Calculated properties

Calculations on a Br atom (no bond to the surface; accepting 3 H bonds from N) of reacted HBr (split into Br (with no bond to the surface) and H (on N)) on (10-10) face of beta-Si3N4 bearing 4.5 NH2 and 4.5 NH species per square nanometre (coverage 0.76 × 10¹⁴ cm⁻²) with PBEsol ΔSCF on r²SCAN+rVV10 geometries (remark: not checked against measurements; other products may be lower) yield a Br 3d5/2 core-electron binding energy shift (ΔCEBE) relative to Br bound to H in an isolated HBr molecule of -5.32 eV.